Crystal & Case & Functional & Remark & Result \\
\hline
the reaction Mo(C6H6)(CO)3* → Mo(C6H6)(CO)2* + CO* on Mo(110) precovered with 9.1 CO per nm² & 1.75 nm² cell & rev-vdW-DF2 & this method missed its lab check on clean surfaces' barriers; the barrier may be too high, as the path starts above the reactants' lowest state & energy barrier for the surface reaction from the adsorbed initial state 1.77 eV; transition-state energy relative to that on the clean surface, both referenced to the gas phase 1.83 eV \\
reaction NiCp(NO)* → Ni(NO)* + (Cp)* on Ni/Si-terminated NiSi(010) (axes b < a < c) & - & harmonic transition-state theory on optB88-vdW//rev-vdW-DF2 & the same calculation in rev-vdW-DF2 missed its lab check on barriers; no saddle, and the path may rise further & log10 of the forward rate constant in s⁻¹ at 200 °C 4.8; log10 of the forward rate constant in s⁻¹ at 300 °C 6.2; log10 of the forward rate constant in s⁻¹ at 400 °C 7.3; log10 of the reverse rate coefficient in s⁻¹ per surface site at 300 °C, for unit coverages of the reacting species 4.8; base-10 logarithm of the reactive sticking coefficient at 300 °C 0.0 \\
bare anatase TiO2(001) & recoil ejection of O from the surface, O bonded to 2 Ti atoms of the slab and 0.01 Å lower than the highest atom, initial velocity along the outward normal, 1.28 nm² supercell, T = 0 K & r2SCAN molecular dynamics & not checked against measurements; from the kinematics of one elastic head-on hit from behind, so not a sputtering threshold & minimum He projectile energy E$_{min}$ for the threshold recoil 15.5 eV; minimum Ne projectile energy E$_{min}$ for the threshold recoil 10.1 eV; minimum Ar projectile energy E$_{min}$ for the threshold recoil 12.1 eV; minimum Kr projectile energy E$_{min}$ for the threshold recoil 18.4 eV; minimum Xe projectile energy E$_{min}$ for the threshold recoil 25.6 eV; critical electron-beam energy for recoil ejection 67.8 keV \\
corundum (alumina) & calcium–vacancy complex ($\mathrm{Ca_{Al}}$–$\mathrm{V_{Al}}$), charge -3, spin 1/2, about C1 symmetry, nucleus: Ca with 6 O at 2.07 to 2.35 Å, part of the defect, 2.07 Å from the atom with the most spin & hybrid DFT (HSE06) & - & C$_Q$(⁴³Ca) -4.01 MHz; asymmetry parameter of the electric-field-gradient (EFG) tensor 0.61; spin-up minus spin-down electron count in the atom's Voronoi cell 0.016 electrons; local s-channel spin population (PAW-sphere projection) 0.005 electrons; PAW-sphere p spin population of the atom 0.007 electrons; atomic d spin population ρ$_d$ (PAW sphere) 0.008 electrons \\
Y-substituted wurtzite Al$_{0.67}$Sc$_{0.33}$N (16.7% cation-site substitution) & (0001) film, in-plane biaxial strain +1%, a single quasi-random Al$_{24}$Sc$_{16}$Y$_8$N$_{48}$ configuration, best (lowest) unconstrained path found for reversing P in 48 f.u. & HSE06 on r2SCAN+rVV10 geometries & not checked against measurements & switching barrier E$_b$ 36.7 meV per formula unit \\
OH-terminated α-cristobalite SiO$_2$(101), 4.9 single SiOH/nm² & reaction O-WF5* + N2H4 → O-WF4(NHNH2)* + HF (co-reactant's ligand exchange; following O-H* + WF6 → O-WF5* + HF; the grafted W is bonded to one O of the surface), in-plane supercell area 1.63 nm² & transition-state theory on rev-vdW-DF2//r2SCAN+rVV10 & r2SCAN+rVV10 missed its lab check on barriers; a higher saddle may lie on the way; a lower path may exist; the products lie above the transition state & lg(r/s⁻¹) per free surface site, gas → TS, 1 Torr, 100 °C -6.8; lg(r/s⁻¹) per free surface site, gas → TS, 1 Torr, 200 °C -5.8; lg(r/s⁻¹) per free surface site, gas → TS, 1 Torr, 300 °C -5.2; lg(r/s⁻¹) per free surface site, gas → TS, 1 Torr, 400 °C -4.7; base-10 logarithm of the rate constant (s⁻¹) at 100 °C, with the adsorbed state as the initial state -5.1; base-10 logarithm of the rate constant (s⁻¹) at 200 °C, with the adsorbed state as the initial state -1.8 \\
non-crystalline In-Ga oxide of metal composition In:Ga = 1:2 & O atom (neighbours Ga at 1.82 Å (which has 4 O), In at 2.13 Å (5 O), In at 2.15 Å (6 O)), quenched structure 2, no defects, broadening of 1 eV, energy axis shifted so the ZnO peak matches experiment & LAK with a full core hole on r2SCAN geometries & not checked against measurements; a learned potential made the glass & O K-edge absorption intensity at the top of peak 1 of 2 (as a cross section) 1.25 Mb; O K-edge XANES peak height (absolute cross section, 2nd of 2 peaks) 0.83 Mb \\
non-crystalline In-Ga oxide of metal composition In:Ga = 1:5 & Ga atom (bonded to 5 O; 3.65 Å from the defect) at an O vacancy holding one H (charge +1; as H on metal; the missing O was bonded to 3 Ga; nearest metals Ga at 1.5 Å, Ga at 1.9 Å, Ga at 3.4 Å, Ga at 3.6 Å and Ga at 3.6 Å) & HSE06 on r2SCAN geometries & such values missed their lab check; a learned potential made the glass; includes a lasting rearrangement of the glass & C_Q(⁷¹Ga) 18.0 MHz \\